Crystal & System & Functional & Remark & Result \\
\hline
Cl⁻ attack on a Ga(OH)$_2$(H$_2$O)-OGa(OH)$_2$(H$_2$O) cluster representing Ga$_2$O$_3$ with Ga–O bond rupture in aqueous medium & 3 additional explicit waters, etchant concentration 1 mol/L, via initial coordination of the entering group to the metal & r2SCAN-D4/SMD//B3LYP-D4 & this method missed its lab check; the metal has fewer neighbors than in many solids, so may react far more easily than its film; the metal may hold too few waters; ωB97M-V's barriers on metals are below measured ones; forms with a further bridge, which can be much lower, were left out & Gibbs free energy barrier at 25 °C (largest rise from the reactants or any preceding minimum) 23.4 kJ/mol; base-10 logarithm of the per-bond Eyring rate in s⁻¹ at 25 °C and an etchant concentration of 1 mol L⁻¹ 8.7 \\
polar orthorhombic (Pca21) HfO2 with Fe on 6.25% of the cation sites and compensating vacancies on 1.56% of the O sites & stress-free, one quasi-random Hf30Fe2O63 cell, uniform polarization reversal with the polar and spacer layers swapping roles & HSE06 on r2SCAN+rVV10 geometries & not checked against measurements; may be too low, as this method's own top may lie elsewhere; another path to the same state is lower & activation barrier for ferroelectric switching 41.9 meV per formula unit \\
Ru(0001) with 4.0×10¹⁴ Cl/cm² on its terrace & etch step *RuCl3 + *Cl → RuCl4(g) (the Ru is an adatom, and takes Cl from the terrace), simulation cell with a 1.01 nm² cross-section parallel to the surface & RPBE//r2SCAN+rVV10 & not checked against measurements; a lower path may exist; a structure isn't fully relaxed; the open-shell product is less sure; the saddle may be that of another motion & overall barrier including desorption (largest rise from any state to a later one) 3.47 eV \\
gaseous dichlorobis(cyclopentadienyl)zirconium (ZrCp2Cl2) & C atom (bonded to H, 2 C and Zr; one of 10 alike), molecule in vacuo & r2SCAN on r2SCAN+rVV10 geometries & - & ground-state partial charge on C from Bader analysis -0.07 e; final-state partial charge on C from Bader analysis, including the charge of the core hole -1.25 e; initial-state ΔBE(C 1s) range across like atoms (max − min) 0.25 eV \\